First-principles data

rVV10 run on HfSe2 (P63mc, hexagonal) finished: mean atomic volume = 26.1 A^3/atom
PET-OMat-S (machine-learned potential) run on LiCoBr4 (I-4, tetragonal) finished: shear modulus (VRH average) = 2.46 GPa, Hill Young's modulus EH = 6.03 GPa, maximum zone-centre phonon frequency ω_max of the modelled cell = 290.0 cm-1, isotropic Poisson ratio (VRH) = 0.223, speed of sound (longitudinal, polycrystalline) = 1.482 km s⁻¹, transverse sound velocity vt of the polycrystalline aggregate = 0.885 km s⁻¹